First-principles data

With r2SCAN with semicore states, we obtain for a Ga atom (bonded to 4 O at 1.83 to 1.86 Å) (the lower in coupling of 2 such) in amorphous InGaZnO4 of low density (5.53 g/cm³) (defect-free, quenched sample 4) (remark: such values missed their lab check; a learned potential made the glass) a quadrupole interaction constant C_Q of the ⁷¹Ga nucleus of -13.6 MHz.